Simulation summary

Ba2In in Pnma; PBEsol; volume: 41 Å³/atom
TiSn<sub>3</sub>S<sub>8</sub> in No. 10, 2D form, 1 layer; LDA; ionization potential (IP): 6.5 eV
Y3ScIn4 in P4/mmm, (110) surface, 7.7 Å film; r2SCAN; work function φ: 3.8 eV
Pd<sub>4</sub>AuSn(100) surface in No. 12, 12.5 Å film; r2SCAN; average DOS within approximately ±0.2 eV of the Fermi level: 0.409 states/eV per atom
KNaPH(11-20) surface in No. 156, 9.9 Å film; HSE06; ionization potential (IP): 3.4 eV
Ti4Zr2C5 in C2/m, Nb substituting for Zr, 1 in 6; PBEsol; average DOS within approximately ±0.4 eV of the Fermi level: 0.459 states/eV per atom
ScZr<sub>5</sub>Ru<sub>4</sub>(101) surface in No. 123, 12.7 Å film; HSE06; calculated band-gap energy: 0.0 eV
CuSO<sub>4</sub>(101) surface in No. 112, 7.9 Å film; HSE06; largest local spin magnetic moment μ<sub>spin</sub>: 0.741 μB
epsilon-Fe<sub>5</sub>Al<sub>8</sub>, substitutional gold impurity at the aluminum site (Au<sub>Al</sub>) (12-fold site), 1 in 16; PBEsol; a-axis lattice constant: 8.763 Å; average nearest-neighbor distance at the 12-coordinate dopant site: 2.638 Å; lattice volume change on a per-atom basis: 1.292 %
Zr4CO in P2/m; r2SCAN; θ<sub>D</sub> from elastic constants: 377.7 K
SrAlSi<sub>2</sub> in No. 164, neutral hydrogen in an interstitial position (H<sub>i</sub>), 32-atom cell; r²SCAN+SOC; average DOS within approximately ±0.4 eV of the Fermi level: 0.167 states/eV per atom
Ba<sub>6</sub>NO<sub>3</sub>F<sub>2</sub> in No. 12; PBEsol; average DOS within approximately ±0.4 eV of the Fermi level: 0.192 states/eV per atom; G<sub>H</sub>: 31.32 GPa; aggregate Young's modulus Y (VRH): 80.75 GPa; Poisson's ratio from the Hill-averaged bulk and shear moduli: 0.289; polycrystalline longitudinal sound velocity: 4.170 km s⁻¹; aggregate shear-wave velocity V<sub>S</sub>: 2.271 km s⁻¹
NbMoCr4 in F-43m, neutral Mo-on-Cr antisite, 24-atom cell; MVS; average DOS within approximately ±0.4 eV of the Fermi level: 1.240 states/eV per atom
La<sub>2</sub>Sc in No. 155; HSE06; average DOS within approximately ±0.4 eV of the Fermi level: 1.273 states/eV per atom
BaZnGa in No. 187, substitutional silicon impurity at the gallium site (Si<sub>Ga</sub>), 1 in 8; HSE06 (remark: doubtful: it includes the strain energy of another functional's geometry); ΔE<sub>sub</sub>: -0.3 eV
NbWMo<sub>2</sub>Se<sub>8</sub> in No. 8, neutral hydrogen in an interstitial position (H<sub>i</sub>), 24-atom cell; r2SCAN; average DOS within approximately ±0.4 eV of the Fermi level: 0.328 states/eV per atom